lanthanum scandium oxide (La3Sc5O12) (Ia-3d), Zn-on-Sc substitution by the study of a defect (r²SCAN, against HSE06's band edges, with one trapped carrier's self-interaction removed) => defect formation enthalpy at mid-gap EF under the growth conditions most favourable to the defect -0.48 eV
Al7BN8 (Cm), interstitial Na atom by the study of a defect (r²SCAN, against HSE06's band edges) => defect formation enthalpy at mid-gap EF under the growth conditions most favourable to the defect 3.66 eV, interstitial formation energy at mid-gap (elemental reference) 3.66 eV
copper indium tin selenide (CuInSnSe4) (I-4), interstitial Cd atom by the study of a defect (r²SCAN, against HSE06's band edges) => defect formation enthalpy at mid-gap EF under the growth conditions most favourable to the defect 0.76 eV, interstitial formation energy at mid-gap (elemental reference) -0.43 eV
Sr2ThO4 (Pbam), F on O's site by the study of a defect (r²SCAN, against HSE06's band edges) => defect formation enthalpy at mid-gap EF under the growth conditions most favourable to the defect -0.97 eV
γ-Bi2WO6, Co-on-Bi substitution by the study of a defect (r²SCAN, against HSE06's band edges) => defect formation enthalpy at mid-gap EF under the growth conditions most favourable to the defect 1.87 eV
α-ZnMoO4, Cu-on-Zn substitution by the study of a defect (r²SCAN, against HSE06's band edges) => defect formation enthalpy at mid-gap EF under the growth conditions most favourable to the defect 0.01 eV
magnesium beryllium sulfide (MgBe2S3) (Cc), Sb-on-S substitution by the study of a defect (r²SCAN, against HSE06's band edges) => defect formation enthalpy at mid-gap EF under the growth conditions most favourable to the defect 1.82 eV
SnGe7Te8 (R3m), K-on-Ge substitution by the study of a defect (r²SCAN+rVV10, against HSE06's band edges) => defect formation enthalpy at mid-gap EF under the growth conditions most favourable to the defect 0.23 eV
scheelite-type ScVO4 (I41/a), O interstitial by the study of a defect (r²SCAN, against HSE06's band edges) => defect formation enthalpy at mid-gap EF under the growth conditions most favourable to the defect 3.22 eV, interstitial formation energy at mid-gap (elemental reference) 2.12 eV
SiO2 (Ibam), Al-on-Si substitution by the study of a defect (r²SCAN, against HSE06's band edges, with one trapped carrier's self-interaction removed) => defect formation enthalpy at mid-gap EF under the growth conditions most favourable to the defect 0.39 eV, defect formation energy E_f (most stable site, EF at mid-gap, growth conditions favoring the defect) 0.39 eV
Ag2HgGeSe2S2 (C2), Na-on-Hg substitution by the study of a defect (r²SCAN+rVV10, against HSE06's band edges) => defect formation enthalpy at mid-gap EF under the growth conditions most favourable to the defect 0.58 eV
6H-SiC (P63mc), Sc on Si's site by the study of a defect (r²SCAN, against HSE06's band edges) => defect formation enthalpy at mid-gap EF under the growth conditions most favourable to the defect 2.82 eV
cesium lithium chloride (CsLiCl2) (P4/nmm), interstitial H atom by the study of a defect (r²SCAN, against HSE06's band edges) => defect formation enthalpy at mid-gap EF under the growth conditions most favourable to the defect 2.29 eV
B4C (Cm), interstitial Se atom by the study of a defect (r²SCAN, against HSE06's band edges) => defect formation enthalpy at mid-gap EF under the growth conditions most favourable to the defect 10.82 eV, interstitial formation energy at mid-gap (elemental reference) 10.49 eV
lanthanum titanium oxide (La2Ti2O7) (P21), interstitial Cl atom by the study of a defect (r²SCAN, against HSE06's band edges) => defect formation enthalpy at mid-gap EF under the growth conditions most favourable to the defect 3.94 eV, interstitial formation energy at mid-gap (elemental reference) 2.74 eV
Cu2ZnSiTeSe3 (Cm), Ti-on-Cu substitution by the study of a defect (r²SCAN, against HSE06's band edges) => defect formation enthalpy at mid-gap EF under the growth conditions most favourable to the defect 2.47 eV